compound, system, theory, Sn-O Wiberg bond order (bond to the leaving group), IAO partial charge of the central Sn [e], leaving-oxygen IAO charge [e]
the second intermediate in the aqueous cleavage of the Sn-O bond of SnF3-OSi(OH)3 (a cluster model of a silicate of Sn) by F⁻, "3 further explicit waters, etchant at 1 mol/L, a path on which the metal first binds the new group; at this point: with the bond whole and a new group other than water on the metal", ωB97M-V/SMD//B3LYP-D4, 0.32, 2.10, -0.88